Computed values

## amorphous Zr2Al2O7, reaction Al-O + H2 → Al-H + H-O of one molecule with one Al-O bond, at one 1.81 Å bond picked for a low product, with the attacked Al bonded to 5 O, and the leaving O to 2 Al and 1 Zr at angles of 104° and 136° to the bond, in the product
r2SCAN+rVV10 results
remark: a learned potential made the glass; other bonds change too; the attacked bond doesn't fully break
d(Al–O) between the attacked and leaving atoms: 2.05 angstrom
distance between the attacked Al and the attacking H of the molecule: 1.66 angstrom
interatomic distance between the reacting molecule's attacking H and the migrating H: 2.75 angstrom
O···H distance (leaving atom to transferred atom): 0.99 angstrom